Simulation summary

Calculations on SrLaCo in Cmcm with SevenNet-0 (machine-learned potential) (remark: doubtful: it relaxed to a cell whose proportions differ from the given one's by over 8%) yield a volume of 33.6 Å³ per atom.
With DFT-HSE06, we obtain for a (001)-oriented slab of Au₂Cu (with a thickness of about 11 Å) a work function of 4.92 eV.
With DFT-r2SCAN, we obtain for Ir substituting for Co in UCoGa5 in P4/mmm (1 in 4) a substitution energy of -1.12 eV.
Calculations on a Si-on-Sn substitution (Si(Sn)) in ordered chalcopyrite ZnSnP₂ (1 in every 8 substituted) with DFT-PBEsol yield a substitution energy of -0.32 eV.
Calculations on Pb₂GeBr₆ in P3̄1m with SG4 yield a hole mass (harmonic mean over directions) of 0.980 m_e.
Calculations on a neutral Cu vacancy (V(Cu)) (site 3 of 3) in Ca₂Cu₄ZnGa₃ in P4̄m2 (cell size N_atoms = 30) with DFT-PBEsol yield a density of states within about 0.4 eV of the Fermi level of 0.466 states/eV per atom.
With optPBE-vdW, we obtain for Ta substituting for Sc in ScIrGa2 in P21/m (1 in 8) a density of states within about 0.4 eV of the Fermi level of 0.558 states/eV per atom.
Calculations on the (100) surface of W3Mo in P4/nmm (9.4 Å film) with BEEF-vdW yield a density of states within about 0.2 eV of the Fermi level of 1.074 states/eV per atom.
Calculations on SnSi in P63/mmc with DFT (LDA) (remark: doubtful: it includes the strain energy of another functional's geometry) yield a formation energy of 0.11 eV per atom.
Calculations on the (10-10) surface of GdPdIn in P-62m (13.1 Å film) with DFT-r2SCAN yield a magnetic moment of 2.51 μB per atom.
With HSE12, we obtain for Mo₃CoNi₂Si₃ (100) in Imm2 (3.7 Å thick layer) a work function of 4.50 eV.
Calculations on a neutral Sb-on-P antisite (Sb(P)) (site 2 of 3) in Ga₇P₃As₂Sb₂ in Cm (42-site supercell, all Δμ = 0 relative to the elemental phases) with DFT-PBEsol (remark: doubtful: it relaxed to a cell whose proportions differ from the given one's by over 8%) yield a formation energy of 0.53 eV.
Calculations on a Ga-on-Pt substitution (Ga(Pt)) in IrCo₂Pt in P4/nmm (1 in every 8 substituted) with PET-OMat-S (machine-learned potential) yield a substitution energy of -0.76 eV.
Calculations on an Al-on-Sn substitution (Al(Sn)) in ZrIrSn in P6̄2c (1 in every 12 substituted) with r²SCAN+SOC yield a density of states within about 0.4 eV of the Fermi level of 0.340 states/eV per atom.
Calculations on NaMoF₆ (001) in Fm3̄m (8.4 Å thick layer) with r²SCAN+rVV10 yield an electron affinity of 5.45 eV.
With DFT-PBEsol, we obtain for Ca₂Ni₃CuGa₄ in P4̄m2 a density of states within about 0.4 eV of the Fermi level of 0.579 states/eV per atom.